compound, symmetry, case, theory, remark, result
"SiO₂ (amorphous, surface OH: 4.1 nm⁻²)", -, "band of the torsion of OH bonded to Si (mixed with the motion of the slab's own bonds; skeletal bend at Si bonded to four O; the higher in wavenumber of 2 such; one mode per cell) at the reacting site after the step O-H* + SiMe3(OEt) → O-SiMe2(OEt)* + CH4, cell covering 1.5 square nanometres", DFT-PBEsol, "not checked against measurements; one small patch, and a learned potential made the glass; the product may have lower forms; less sure, as it couples to atoms that were held; rough, from few k-points", "infrared intensity (per cell, summed over both in-plane directions) 370 km/mol"
β-Si3N4, P63/m, "Mg on Si's site next to Ti on Si's site, net spin 0 μB at charge 0 and 1 μB at charge -1, in a metastable form at charge -1", HISS, one vibration describes it poorly; from an extrapolated curve; such values missed their lab check, "Huang Rhys factor (charge 0, from the geometry of charge -1) 23"
CH₃CCHC(CH₃)O* → CH₃CCHCCH₃* + O* on the Al-terminated NiAl(100) surface, -, -, optB88-vdW//rev-vdW-DF2, not checked against measurements, reaction energy (each species adsorbed separately) -1.42 eV
"individual F atom on a defect-free, free-standing trigonal prismatic (1H) MoS₂ monolayer", -, -, r2SCAN+rVV10, r2SCAN+rVV10 missed the one such barrier measured; bonds of the sheet break open, energy relative to the free atom (at the transition state for passing through) 1.75 eV; energy relative to ½ F2 (at the transition state for passing through) 2.59 eV
non-crystalline In–Ga–Zn oxide with [In]:[Ga]:[Zn] = 3:2:1, -, "Zn atom (bonded to 4 O; to 5 O without the defect; 2.47 Å from the defect) at an O vacancy (charge +2; the missing O was bonded to 1 Ga and 3 Zn; nearest metals Zn at 2.4 Å, Zn at 2.5 Å, Zn at 2.6 Å, Ga at 2.7 Å and In at 3.1 Å)", DFT (r2SCAN), such values missed their lab check; a learned potential made the glass, quadrupole coupling C_Q of ⁶⁷Zn 28.2 MHz; field-gradient asymmetry η 0.53
the reaction Al(CH3CH(CH2)CH3)3* → Al(CH3CH(CH2)CH3)2* + CH3CH(CH2)CH3* on Al/Sc-terminated Al3Sc(111) precovered with 6.9 Cl per nm², -, 2.03 nm² cell, rev-vdW-DF2, "this method missed its lab check on clean surfaces' barriers; the layer rearranges into a higher form than its reference, and a lower one may exist", activation barrier from the adsorbed reactant 0.80 eV
"NiSi₂(111) surface reaction SiH₃Cl* → SiH₂Cl* + H* (Si-terminated slab, 15.6 at./nm² of preadsorbed Si)", -, 1.15 nm² of surface per periodic cell, rev-vdW-DF2, this method missed its lab check on clean surfaces' barriers, "activation barrier from the adsorbed reactant 0.76 eV; energy of the transition state relative to the gas-phase reactant 0.50 eV; energy of the transition state less that on the clean surface, both relative to the gas 0.27 eV"
Si–Si bond rupture in aqueous medium with HF as the etching species (silicon represented by the cluster Si(OH)₃–SiH₂F), -, "extra explicit waters: 3, etchant: 1 M, mechanism: associative", PBE0-D3(BJ)/SMD//B3LYP-D4, this method missed its lab check, Gibbs energy of the product complex relative to the separated reactants (25 °C) -104.8 kJ/mol
bond scission in C₂H₄* yielding CH₂CH* + H* on Si-terminated HfSi(210) (axes chosen so that b < c < a), -, -, rev-vdW-DF2, -, C-H distance in the transition state (breaking bond) 1.66 Å; magnitude of the transition state's imaginary frequency (rigid slab) 1000 cm-1; net Bader charge on the adsorbate in the transition state -0.97 e; zero-point correction to the forward barrier -0.20 eV
hexagonal La2O3, P-3m1, "F on O's site next to N on O's site, charge -1, spin 1/2, on the O site with 6 La at a mean 2.73 Å and the O site with 4 La at a mean 2.39 Å, about Cs symmetry, nucleus: La with 6 O at 2.37 to 2.97 Å and 1 N at 2.40 Å, 3.82 Å from the atom with the most spin", hybrid DFT (HSE06), "hardly checked against measurements for such a metal; this charge is never the stable one; the defect's images may have set the spin's place; the orbital term is left out, and may be large; the isotropic part lacks core polarization", principal ¹³⁹La hyperfine value (smallest in size) 4.07 MHz; principal ¹³⁹La hyperfine value (middle in size) -12.1 MHz; principal ¹³⁹La hyperfine value (largest in size) -13.8 MHz
equilibrium [Au(H₂O)₄]³⁺ + C₁₀H₁₂N₂O₈⁴⁻ ⇌ [Au(C₁₀H₁₃N₂O₈)(OH)]⁻ + 3 H₂O in aqueous solution, -, "ligand, in any protonation state: ethylenediaminetetraacetate", LC-ωPBE-D3(BJ)/SMD//B3LYP-D4 with no outer waters, the same calculation in ωB97M-V/SMD missed its lab check; the method's mean absolute error on like measurements is 10.4 log units, log10 of the binding constant at 25 °C 84.3
Si(100)-(2×1) with the dangling bond of every dimer atom saturated by one H, -, "C atom (in C8H18N2Ni; bonded to H, N and 2 C; one of 2 alike) of the adsorbed product of the step Si-H* + Ni(iPr-amd)2 → Si-Ni(iPr-amd)* + HiPr-amd (iPr-amd = N,N'-diisopropylacetamidinato), surface coverage 0.85 nm⁻²", PBEsol ΔSCF on r2SCAN+rVV10 geometries, not checked against measurements; the product may have lower forms, core-level C 1s binding-energy shift (relative to C bonded to 4 H in gaseous CH4) -0.22 eV
clean tantalum (110) surface, -, "ordered monolayer of the thiol C12H23F3S (R-SH → RS* + ½ H2, R = 12,12,12-trifluorododecyl), surface density 4.35 molecules per nm², 1 in each cell", optB88-vdW on rev-vdW-DF2 geometries, this kind of calculation missed its lab check; such changes were mostly too negative; noisy by about 0.05 eV, change in work function on coating -1.08 eV
monoclinic HfO₂, P2₁/c, "complex formed by Sc substituting for Hf and S substituting for O, charge 0, spin 1/2, on the O site with 3 Hf at a mean 2.08 Å, about C1 symmetry, nucleus: O with 2 Hf at 2.04 to 2.07 Å and 1 Sc at 2.25 Å, 2.35 Å from the atom with the most spin", PBEsol on HSE06 geometries, this charge is never the stable one, isotropic ¹⁷O hyperfine coupling a -38.4 MHz; axial ¹⁷O hyperfine coupling b (A∥ = a + 2b) -40.6 MHz; quadrupole coupling eQVzz/h of ¹⁷O -3.22 MHz; net spin on the atom (in its Voronoi cell) 0.258 electrons
clean iridium (111) surface, -, "ordered monolayer of the amine C6H7N (R-NH2 → RNH2*, R = phenyl), surface density 4.49 molecules per nm², 2 in each cell", rev-vdW-DF2, not every molecule is bonded to the surface, mean number of bonds to the surface 0.5 per molecule; bond length from the molecule's N to the surface's Ir 2.19 Å
bare (101̄0) surface of GaN, -, "band of the umbrella of CH3 bonded to Si (3 modes per cell) at the reacting site after the step SiMe3(NMe2) → SiMe3* + NMe2*, cell covering 1.0 square nanometres", rev-vdW-DF2, the product may have lower forms, harmonic wavenumber (intensity-weighted mean) 1227 cm-1
single bismuth adatom supported on monolayer ZrS₂ in the 1T phase, -, -, transition-state theory on r2SCAN+rVV10, "this method missed its lab check on barriers; may depend on the cell and k-mesh; the prefactor is assumed, and may be tenfold off", rate per path of hopping in the easiest direction (25 °C) 1.3e+10 s⁻¹; rate per path of hopping in the easiest direction (100 °C) 5.5e+10 s⁻¹; rate per path of hopping in the easiest direction (250 °C) 3.2e+11 s⁻¹
otherwise clean AlAs(001)-c(4×4)β, -, "reaction C2H5* → H* + C2H4(g) (β-hydride elimination; the group's β H atom goes to the As atom that bore the alkyl) at the two atoms of one dimer (As-C2H5 and bare As), at the center dimer of a dimer block, 1.28 nm² supercell", HSE06-D3(BJ)//r2SCAN+rVV10, not checked against measurements; other bonds change too; the surface rearranged as it relaxed, "reaction energy (to the separated products) 1.49 eV; reaction energy (to the adsorbed products, before desorption) 1.19 eV; desorption energy of the gaseous product 0.31 eV"
coherent periodic TiO₂/HfO₂ multilayer in the anatase structure with (100)-oriented layers, -, "2 and 1 cation planes in turn, stress-free, space group Imma, the ideal anatase cell's axes, single domain at 0 K and fixed strain", DFT-PBEsol, the same calculation in r2SCAN+rVV10 missed its lab check; functionals give different space groups, permittivity between fields of ±1 MV/cm (normal to the layers) 51.5; polarization induced by 1 MV/cm (normal to the layers) 4.47 μC/cm²; energy density stored at 1 MV/cm (normal to the layers) 2.20 J/cm³
RuO₂, P4₂/mnm, diffusion of interstitial S, r2SCAN+rVV10 on rescaled r2SCAN geometries, "not checked against measurements; run without spin, though r2SCAN would give the crystal moments; a lower path may have been missed", migration barrier for diffusion along [001] (without zero-point energy) 1.62 eV; migration barrier for diffusion along [001] (with zero-point energy from r2SCAN) 1.55 eV
clean c-TaN(100) with a distorted structure, -, "O atom (bonded to C, and to Ta of the surface; O-C 1.20 Å, O-surface Ta 2.28 Å; one of 2 alike) of intact adsorbed W(CO)6, surface coverage 0.65 nm⁻²", RPBE ΔSCF on r2SCAN+rVV10 geometries, "its lab check passed, but had no case like this; the thin slab distorts; the surface is metastable, as it has a lower form; a lower magnetic state wasn't used; the slab is probably too thin, so it may be 0.4 eV off", "core-level O 1s binding energy (from the Fermi level, calibrated to one measured line) 532.69 eV"
amorphous ternary oxide containing indium and zinc in a mole ratio of 5 to 1, -, "Zn atom (neighbours O at 1.96, 1.96, 1.96 and 2.03 Å; nearest metal In at 3.07 Å; 2.4 Å from the defect) at interstitial H (charge +1; as a hydroxyl; nearest metals Zn at 2.4 Å, In at 2.6 Å, In at 2.7 Å, In at 2.8 Å and Zn at 2.8 Å)", LAK ΔSCF on r2SCAN geometries, "not checked against measurements; a learned potential made the glass; without the cell's charged background, about 0.2 eV higher per unit of positive charge", core-level Zn 2p binding-energy shift (relative to its element's mean in the defect-free film) 0.29 eV
wurtzite ZnO, -, "complex formed by Li at an interstitial site and Na substituting for Zn, charge 0, Cs symmetry, local vibrational mode: the 2nd highest of 2", DFT (r2SCAN), "its lab check passed, but had no case like this; the structure may be metastable in r2SCAN; may lie within the host's longitudinal optical band", harmonic wavenumber 602 cm-1; harmonic wavenumber (⁶Li in place of ⁷Li at the defect's Li) 613 cm-1
single HfSe₂ sheet on a polar monolayer Ga₂Se₃ substrate of the α-In₂Se₃ structure type, -, "(1×1)/(1×1) heterostructure, polar layer lattice-matched by strain and polarized away from the HfSe₂ on its six-coordinate side", rev-vdW-DF2, not checked against measurements, electrostatic potential step (vacuum above minus below) -1.113 V
amorphous ternary oxide containing indium and gallium in a mole ratio of 2 to 1, -, "O atom (neighbours In at 2.06 Å (which has 6 O), In at 2.18 Å (6 O), In at 2.24 Å (6 O), In at 2.48 Å (5 O); 2.58 Å from the defect) at an O vacancy holding one H (charge +1; as H on metal; the missing O was bonded to 2 In and 1 Ga; nearest metals Ga at 1.9 Å, In at 2.1 Å, In at 2.7 Å, In at 3.3 Å and In at 3.5 Å)", HSE06 on r2SCAN geometries, such values missed their lab check; a learned potential made the glass, quadrupole coupling C_Q of ¹⁷O -3.41 MHz; field-gradient asymmetry η 0.49
InGaZnO₄ with an amorphous structure, -, "In atom (with a share of the trapped electrons; neighbours O at 2.16, 2.24, 2.25 and 2.54 Å; nearest metal In at 2.90 Å; 1.76 Å from the defect) at an O vacancy holding one H (charge -1; as H on metal; the missing O was bonded to 2 In and 1 Zn; nearest metals In at 1.8 Å, In at 1.9 Å, Zn at 2.2 Å, Ga at 2.8 Å and Ga at 3.0 Å)", HSE06 ΔSCF on r2SCAN geometries, "not checked against measurements; a learned potential made the glass; the structure isn't a minimum in HSE06; it may ionize in a larger cell; metals trap two of the electrons, and in HSE06 such forms are almost never as stable as charge +1; without the cell's charged background, about 0.2 eV higher per unit of positive charge", core-level In 3d binding-energy shift (relative to its element's mean in the defect-free film) -0.41 eV
HfSiO4, I41/amd, "N on O's site next to P on Si's site, charge +1, spin 1/2, about Cs symmetry, nucleus: Hf with 7 O at 2.07 to 2.29 Å and 1 N at 2.24 Å, 2.24 Å from the atom with the most spin", DD-PBE0 on HSE06 geometries, -, net spin on the atom (in its Voronoi cell) -0.005 electrons
"Al₂O₃ (amorphous, surface OH: 7.2 nm⁻²)", -, "band of the O-H stretch of hydrogen-bonded OH bonded to two Al (the lower in wavenumber of 2 such; one mode per cell) at the reacting site after the step O-H* + HfCl4 → O-HfCl3* + HCl, cell covering 1.1 square nanometres", rev-vdW-DF2, "one small patch, and a learned potential made the glass; other bonds also changed, which the equation doesn't show; the product may have lower forms", mean length of the stretching bonds 1.026 Å
InGaZnO4 (R3m) with I on 2.78% of the O sites (1.4×10²¹ cm⁻³), -, "crystal with Ga and Zn in separate layers, periodic array of neutral dopants, site beside 1 Ga and 3 Zn, at the undoped r2SCAN lattice, no spin-orbit coupling", TASK on r2SCAN geometries, not checked against measurements, shift of the valence band edge on doping (aligned at the host's cores) -0.028 eV; spectral weight kept by the valence band edge 51 %; share of the valence band edge on I 22 %; shift of the conduction band edge on doping (aligned at the host's cores) -0.081 eV; spectral weight kept by the conduction band edge 94 %; share of the conduction band edge on I 1.1 %
MoSi2, I4/mmm, "S migration by the interstitial mechanism, in the fastest direction, within the (001) plane", r2SCAN + harmonic transition-state theory, "not checked against measurements; most of the impurity would be trapped at vacancies, so a measured diffusivity would be lower", log10 of the diffusivity in m²/s (100 °C) -21.3; log10 of the diffusivity in m²/s (400 °C) -14.9; log10 of the diffusivity in m²/s (800 °C) -11.9; activation energy of diffusion (Arrhenius slope at 400 °C) 1.06 eV; log10 of the diffusion prefactor D0 in m²/s (400 °C) -6.9
clean Rh(100) surface after uptake of 20.9 Cl atoms/nm², -, "reaction Cl(g) → Cl(surface), simulation cell with a 1.15 nm² cross-section parallel to the surface", rev-vdW-DF2//r2SCAN+rVV10, "r2SCAN+rVV10 missed its lab check; a rebuilt layer, which a real surface needn't reach; r2SCAN+rVV10's magnetism here may be an artefact", mean reaction energy (from zero up to this coverage) -2.59 eV
"Si0.5Ge0.5(100)-(2×1), with one Cl on each dimer atom", -, "etch step Cl2(g) → Cl (held as an anion, near the surface but with no covalent bond to it) + Cl (on the site's own Ge and its neighbour Si), with the surface's Ge-Si (the named bond) parted (the first reaction of Cl2 near the Ge-Si dimer bond of (*Si)2(*SiCl)GeCl), near the site: one Si atom starts bonded to Cl at 2.04, Ge at 2.38, Ge at 2.39, Ge at 2.46 Å, 1.22 nm² cell", RPBE//r2SCAN+rVV10, not checked against measurements; one random arrangement of the alloy, adsorption energy before reaction (negative if bound) 0.12 eV; reaction energy (from the separated reactants to the product) 0.72 eV